First-principles data

4H-SiC (space group P63mc), Zn on Si's site, in its lowest form at each charge by DD-r2SCAN (remark: not checked against measurements) → lowest eigenvalue of the elastic dipole tensor in charge state -1, with the Fermi level at the VBM (positive for lattice expansion) 2.2 eV, elastic dipole tensor, middle principal component, q = -1, EF at VBM, positive if the defect expands the lattice 8.5 eV, maximum principal elastic dipole, charge -1, EF − E_VBM = 0 (positive for expansion) 13.0 eV
zinc-blende gallium(III) arsenide, complex formed by the hydrogen interstitial and oxygen incorporated on the arsenic sublattice, in its lowest form at each charge by DD-r2SCAN → lowest eigenvalue of the elastic dipole tensor in charge state +2, with the Fermi level at the VBM (positive for lattice expansion) -0.7 eV, elastic dipole tensor, middle principal component, q = +2, EF at VBM, positive if the defect expands the lattice 6.6 eV, maximum principal elastic dipole, charge +2, EF − E_VBM = 0 (positive for expansion) 7.7 eV
CuAu-I ordered In₀.₅Ga₀.₅As (space group P4̄m2, tetragonal), complex formed by the hydrogen interstitial and the hydrogen interstitial, an ordered alloy, in its lowest form at each charge by r2SCAN (remark: not checked against measurements) → lowest principal value of the force dipole tensor at defect charge q = 0 (positive when it dilates the crystal) 2.4 eV, middle principal value of the elastic dipole tensor Pij at q = 0 (positive = expands the crystal) 2.4 eV, largest principal value of the elastic dipole tensor in charge state 0 (positive for lattice expansion) 2.7 eV
c-silicon, complex formed by boron at a substitutional site and aluminum at a substitutional site, in its lowest form at each charge by HSE06 (remark: the pair may not be bound) → lowest eigenvalue of the elastic dipole tensor in charge state -2, with the Fermi level at the VBM (positive for lattice expansion) -8.2 eV, elastic dipole tensor, middle principal component, q = -2, EF at VBM, positive if the defect expands the lattice -8.2 eV, maximum principal elastic dipole, charge -2, EF − E_VBM = 0 (positive for expansion) -7.3 eV
polar orthorhombic hafnia (space group Pca2₁, orthorhombic), complex formed by titanium incorporated on the hafnium sublattice and carbon incorporated on the oxygen sublattice, in its lowest form at each charge by HSE06 (remark: the pair may not be bound; the supercell may bias an open shell's anisotropy; not checked against measurements) → lowest eigenvalue of the elastic dipole tensor in charge state -3, with the Fermi level at the VBM (positive for lattice expansion) 7.3 eV, elastic dipole tensor, middle principal component, q = -3, EF at VBM, positive if the defect expands the lattice 17.4 eV, maximum principal elastic dipole, charge -3, EF − E_VBM = 0 (positive for expansion) 21.5 eV
cubic diamond (carbon), iron interstitial, in the lowest form on its migration path by PBEsol (remark: the same calculation in r2SCAN missed its lab check) → lowest eigenvalue of the elastic dipole tensor in charge state +1, with the Fermi level at the VBM (positive for lattice expansion) 20.2 eV, elastic dipole tensor, middle principal component, q = +1, EF at VBM, positive if the defect expands the lattice 36.3 eV, maximum principal elastic dipole, charge +1, EF − E_VBM = 0 (positive for expansion) 68.9 eV
wurtzite zinc(II) oxide, hydrogen interstitial, in its lowest form at each charge by r2SCAN (remark: not checked against measurements) → lowest eigenvalue of the elastic dipole tensor in charge state +1, with the Fermi level at the VBM (positive for lattice expansion) 8.6 eV, elastic dipole tensor, middle principal component, q = +1, EF at VBM, positive if the defect expands the lattice 9.0 eV, maximum principal elastic dipole, charge +1, EF − E_VBM = 0 (positive for expansion) 9.0 eV
InGaZnO₄ (IGZO) (space group P2/m, monoclinic), complex formed by the hydrogen interstitial and an indium vacancy defect, with its cations ordered, in its lowest form at each charge by HSE06 (remark: not checked against measurements) → lowest eigenvalue of the elastic dipole tensor in charge state -2, with the Fermi level at the VBM (positive for lattice expansion) -1.9 eV, elastic dipole tensor, middle principal component, q = -2, EF at VBM, positive if the defect expands the lattice 1.0 eV, maximum principal elastic dipole, charge -2, EF − E_VBM = 0 (positive for expansion) 3.4 eV
wurtzite GaN (space group P63mc), B on Ga's site next to interstitial F, in its lowest form at each charge by DD-r2SCAN (remark: not checked against measurements) → lowest principal value of the force dipole tensor at defect charge q = 0 (positive when it dilates the crystal) -9.5 eV, middle principal value of the elastic dipole tensor Pij at q = 0 (positive = expands the crystal) -6.5 eV, largest principal value of the elastic dipole tensor in charge state 0 (positive for lattice expansion) 19.1 eV
ordered Hf₀.₅Zr₀.₅O₂ (space group Pc, monoclinic), complex formed by fluorine incorporated on the oxygen sublattice and carbon incorporated on the oxygen sublattice, an ordered alloy, in its lowest form at each charge by DD-r2SCAN (remark: not checked against measurements) → lowest eigenvalue of the elastic dipole tensor in charge state +1, with the Fermi level at the VBM (positive for lattice expansion) 3.6 eV, elastic dipole tensor, middle principal component, q = +1, EF at VBM, positive if the defect expands the lattice 11.2 eV, maximum principal elastic dipole, charge +1, EF − E_VBM = 0 (positive for expansion) 15.7 eV
beta-gallium(III) oxide, complex formed by the oxygen self-interstitial and germanium incorporated on the gallium sublattice, in its lowest form at each charge by r2SCAN (remark: not checked against measurements) → lowest eigenvalue of the elastic dipole tensor in charge state -1, with the Fermi level at the VBM (positive for lattice expansion) 7.5 eV, elastic dipole tensor, middle principal component, q = -1, EF at VBM, positive if the defect expands the lattice 15.1 eV, maximum principal elastic dipole, charge -1, EF − E_VBM = 0 (positive for expansion) 15.9 eV
wurtzite AlN (space group P63mc), interstitial C, in its lowest form at each charge by r2SCAN (remark: the spin is unsure; not checked against measurements) → lowest principal value of the force dipole tensor at defect charge q = 0 (positive when it dilates the crystal) 14.4 eV, middle principal value of the elastic dipole tensor Pij at q = 0 (positive = expands the crystal) 14.8 eV, largest principal value of the elastic dipole tensor in charge state 0 (positive for lattice expansion) 22.3 eV